Computed values

Within DFT-r2SCAN, intermetallic CaPt2In7 (space group I4/mmm, no. 139) is found to have an absorption cross section per particle volume (C_abs/V) for a small sphere immersed in water, 400 to 700 nm of 16 μm²/μm³ and an absorption cross section per particle volume (C_abs/V) for a small sphere immersed in water, 700 to 1350 nm of 4.0 μm²/μm³.
Within DFT-r2SCAN, KCl2F8 (space group I422, no. 97) is found to have a site-resolved magnetic moment (Cl) of 0.13 μB and a site-resolved magnetic moment (F) of 0.06 μB.
intermetallic Ti6TaAl5 (space group Cmmm, no. 65) was studied in DFT-r2SCAN, where its elastic modulus c44 equals 97.2 GPa, its elastic modulus c55 equals 106 GPa and its elastic modulus c66 equals 10.7 GPa.
Y5ZrSb6 (yttrium zirconium antimonide) (space group C2/m, no. 12) was studied in r2SCAN+rVV10, where its V/N equals 28.5 A^3/atom.